{"formula": "gaseous RuH2(PF3)4", "case": "10 Pa in 100 Pa of N2", "xc": "unimolecular rate theory on PBE0-D3(BJ)", "remark": "the same calculation in ωB97M-V missed its lab check on main-group rates", "decadic logarithm of the maximum total rate coefficient for single-step unimolecular decomposition in s⁻¹ at 200 °C": -0.5, "decadic logarithm of the maximum total rate coefficient for single-step unimolecular decomposition in s⁻¹ at 300 °C": 2.6}